DFT-LDA gives Ge5SiN8 in F-43m, No. 216 a theoretical widest gap in the density of states around EF of 1.889 eV and a theoretical energy separation between the highest filled and lowest empty states of 1.889 eV.
TPSS gives a neutral Ga-on-Al antisite (site 1 of 2) in InGa4Al2Sb7 in Cm (42-atom cell, from the pure elements) (remark: doubtful: it includes the strain energy of another functional's geometry) a defect formation enthalpy ΔHf of 0.00 eV.
HSE06@PBE gives YTaCl8 in P2, No. 3 a theoretical band gap of 3.55 eV.
DFT-LDA predicts that galena (PbS) in Fm-3m, No. 225 has a theoretical Eg^dir of 0.349 eV. Measurements on it find a smallest direct gap of 0.41 eV (rocksalt, 300 K).
DFT (PBEsol) gives a vanadium-on-Ti substitution in ZrTiN2 in R-3m, No. 166 (V doping level: 25%) (remark: doubtful) a total spin moment ms of the cell of 0.953 Bohr magnetons.
MACE-MPA-0 (machine-learned potential) predicts that LaSO in Cmce, No. 64 has a formation enthalpy of -2.75 eV per atom.
DFT (PBEsol) predicts that HfTi2N3(110) in I4/mmm, No. 139 (8.7 Å thick layer) (remark: doubtful: it includes the strain energy of another functional's geometry) has a surface energy of 1.71 J/m².
r2SCAN meta-GGA gives a Ga-on-Ge substitution (Ga(Ge)) (3-fold site) in SnGe2SeTe2 in P3m1, No. 156 (1 of 8 replaced) a lattice constant a of 4.169 Å, a unit-cell edge length c of 11.17 Å, an average nearest-neighbor distance at the 3-coordinate dopant site of 2.888 Å and a volumetric strain based on volume per atom of -0.624 %.
r2SCAN meta-GGA predicts that Th3B2C3(110) in P2/m, No. 10 (5.2 Å thick layer) has a work function Φ of 2.20 eV.
RPBE gives CuIn5O8 in F-43m, No. 216 a density of electronic states g(E) within roughly 0.4 eV on either side of the Fermi level of 0.222 states/eV per atom.
WC gives HfZrO4(001) in P21, No. 4 (15.6 Å thick layer) (remark: doubtful: it includes the strain energy of another functional's geometry) a surface energy of 2.36 J/m².
TPSS gives In2Al2GaAs5 in C2 (remark: doubtful: it includes the strain energy of another functional's geometry) a formation enthalpy of -0.34 eV per atom.